Calculated properties

Q: What does PBEsol on HSE06 geometries give for a carbon–hydrogen defect pair (C(N)–H(i)) in AlN (charge +1, spin 1/2, about Cs symmetry, nucleus: N with 4 Al at 1.87 to 1.90 Å, 3.03 Å from the atom with the most spin, mean of 2 alike)?
A: The a_iso(¹⁴N) is 2.41 MHz, the axial part b of the ¹⁴N hyperfine interaction (A∥ = a_iso + 2b) is 3.09 MHz, the quadrupolar coupling constant C_Q for nitrogen-14 is 0.27 MHz and the ∫(ρ↑ − ρ↓) dV over the atom's Voronoi cell is 0.059 electrons.

Task: estimate the PBEsol on HSE06 geometries result for germanium on the nitrogen site in beta-N4Si3 (charge +2, spin 1/2, on the N site with 3 Si at a mean 1.73 Å, about C1 symmetry, nucleus: N with 3 Si at 1.71 to 1.74 Å, 2.95 Å from the atom with the most spin) (remark: this charge is never the stable one).
Answer: a_iso(¹⁴N) 10.8 MHz, axial part b of the ¹⁴N hyperfine interaction (A∥ = a_iso + 2b) 4.06 MHz, quadrupolar coupling constant C_Q for nitrogen-14 -1.58 MHz and ∫(ρ↑ − ρ↓) dV over the atom's Voronoi cell 0.080 electrons

Q: What does DD-PBE0 on HSE06 geometries give for a nitrogen–nitrogen defect pair (N(i)–N(i)) in m-HfO2 (charge -1, spin 1/2, about Ci symmetry, nucleus: N with 1 N at 1.16 Å and 3 Hf at 2.12 to 2.82 Å, part of the defect and with the most spin, mean of 2 alike)?
A: The a_iso(¹⁴N) is 3.77 MHz, the axial part b of the ¹⁴N hyperfine interaction (A∥ = a_iso + 2b) is 19.8 MHz, the quadrupolar coupling constant C_Q for nitrogen-14 is 3.74 MHz and the ∫(ρ↑ − ρ↓) dV over the atom's Voronoi cell is 0.356 electrons.

Q: What does PBEsol on HSE06 geometries give for a nitrogen–fluorine defect pair (N(C)–F(i)) in 4H-CSi (4H polytype, charge +1, spin 1/2, on the quasi-cubic site of C, about Cs symmetry, nucleus: N with 3 Si at 1.79 to 1.91 Å and 1 F at 1.95 Å, part of the defect and with the most spin) (remark: this charge is never the stable one)?
A: The a_iso(¹⁴N) is 20.4 MHz, the axial part b of the ¹⁴N hyperfine interaction (A∥ = a_iso + 2b) is 25.8 MHz, the quadrupolar coupling constant C_Q for nitrogen-14 is 1.37 MHz and the ∫(ρ↑ − ρ↓) dV over the atom's Voronoi cell is 0.477 electrons.

Q: What does r2SCAN on HSE06 geometries give for phosphorus on the nitrogen site in GaN (charge +1, spin 1/2, about C1 symmetry, nucleus: N with 4 Ga at 1.92 to 1.97 Å, 3.22 Å from the atom with the most spin) (remark: in a test radical the isotropic part was over 25% off the all-electron value)?
A: The a_iso(¹⁴N) is 6.89 MHz and the axial part b of the ¹⁴N hyperfine interaction (A∥ = a_iso + 2b) is 4.32 MHz.

Task: estimate the PBEsol on HSE06 geometries result for B on Si's site next to interstitial H in Si2N2O in Cmc21 (charge +1, spin 1/2, about C1 symmetry, nucleus: N with 1 B at 1.52 Å and 2 Si at 1.73 to 1.74 Å, 2.57 Å from the atom with the most spin).
Answer: a_iso(¹⁴N) 2.79 MHz, axial part b of the ¹⁴N hyperfine interaction (A∥ = a_iso + 2b) 6.33 MHz, quadrupolar coupling constant C_Q for nitrogen-14 -1.46 MHz and ∫(ρ↑ − ρ↓) dV over the atom's Voronoi cell 0.127 electrons

Task: estimate the DD-PBE0 on HSE06 geometries result for a nitrogen–oxygen defect pair (N(i)–O(i)) in Si (charge 0, spin 1/2, about Cs symmetry, nucleus: N with 3 Si at 1.72 to 1.75 Å, part of the defect, 1.72 Å from the atom with the most spin) (remark: this charge is never the stable one).
Answer: a_iso(¹⁴N) 6.30 MHz, axial part b of the ¹⁴N hyperfine interaction (A∥ = a_iso + 2b) 0.76 MHz, quadrupolar coupling constant C_Q for nitrogen-14 -2.12 MHz and ∫(ρ↑ − ρ↓) dV over the atom's Voronoi cell 0.018 electrons

Task: estimate the HSE06 result for a vacancy–vacancy defect pair (v(B)–v(N)) in BN in F-43m, #216 (charge -1, spin 1/2, about Cs symmetry, nucleus: N with 3 B at 1.47 to 1.49 Å, 2.74 Å from the atom with the most spin, mean of 2 alike).
Answer: a_iso(¹⁴N) 12.7 MHz, axial part b of the ¹⁴N hyperfine interaction (A∥ = a_iso + 2b) 5.28 MHz, quadrupolar coupling constant C_Q for nitrogen-14 -2.36 MHz, nuclear quadrupole coupling asymmetry η 0.04, ∫(ρ↑ − ρ↓) dV over the atom's Voronoi cell 0.094 electrons and l = 0 projected spin population in the atom's PAW sphere 0.005 electrons

Task: estimate the PBEsol on HSE06 geometries result for a nitrogen–nitrogen defect pair (N(O)–N(O)) in OZn (charge +1, spin 1/2, about C1 symmetry, nucleus: N with 1 N at 1.18 Å and 2 Zn at 2.10 to 2.11 Å, part of the defect, 1.18 Å from the atom with the most spin) (remark: this charge is never the stable one).
Answer: a_iso(¹⁴N) 1.94 MHz, axial part b of the ¹⁴N hyperfine interaction (A∥ = a_iso + 2b) 16.0 MHz, quadrupolar coupling constant C_Q for nitrogen-14 3.99 MHz and ∫(ρ↑ − ρ↓) dV over the atom's Voronoi cell 0.287 electrons

Q: What does DD-PBE0 on HSE06 geometries give for N on C's site next to interstitial H in C in Fd-3m (charge +1, spin 1/2, about C3v symmetry, nucleus: N with 1 H at 1.07 Å and 3 C at 1.49 Å, part of the defect, 2.27 Å from the atom with the most spin)?
A: The a_iso(¹⁴N) is 54.3 MHz, the axial part b of the ¹⁴N hyperfine interaction (A∥ = a_iso + 2b) is 15.6 MHz, the quadrupolar coupling constant C_Q for nitrogen-14 is -2.65 MHz and the ∫(ρ↑ − ρ↓) dV over the atom's Voronoi cell is 0.223 electrons.

Task: estimate the r2SCAN on HSE06 geometries result for N on O's site next to interstitial H in β-Ga2O3 in C2/m (charge +1, spin 1/2, on the O site with 3 Ga at a mean 1.87 Å, about C1 symmetry, nucleus: N with 3 Ga at 1.87 to 1.96 Å, part of the defect and with the most spin) (remark: this charge is never the stable one; in a test radical the isotropic part was over 25% off the all-electron value).
Answer: a_iso(¹⁴N) 61.8 MHz and axial part b of the ¹⁴N hyperfine interaction (A∥ = a_iso + 2b) 41.1 MHz

Q: What does r2SCAN on HSE06 geometries give for a carbon–nitrogen defect pair (C(Si)–N(O)) in quartz (O2Si) in P3_221, #154 (charge 0, spin 1/2, about C1 symmetry, nucleus: N with 1 C at 1.43 Å and 1 Si at 1.74 Å, part of the defect and with the most spin) (remark: in a test radical the isotropic part was over 25% off the all-electron value)?
A: The a_iso(¹⁴N) is 57.4 MHz and the axial part b of the ¹⁴N hyperfine interaction (A∥ = a_iso + 2b) is 41.4 MHz.

Q: What does HSE06 give for interstitial nitrogen in ordered Hf0.5Zr0.5O2 in Pc, #7 (polar orthorhombic phase, Hf and Zr in alternate (001) planes, charge +2, spin 1/2, about C1 symmetry, nucleus: N with 2 O at 1.31 to 1.37 Å, 1 Zr at 2.16 Å and 1 Hf at 2.37 Å, part of the defect and with the most spin)?
A: The a_iso(¹⁴N) is 38.0 MHz, the axial part b of the ¹⁴N hyperfine interaction (A∥ = a_iso + 2b) is 36.6 MHz, the quadrupolar coupling constant C_Q for nitrogen-14 is 4.84 MHz, the nuclear quadrupole coupling asymmetry η is 0.25, the ∫(ρ↑ − ρ↓) dV over the atom's Voronoi cell is 0.583 electrons and the l = 0 projected spin population in the atom's PAW sphere is 0.020 electrons.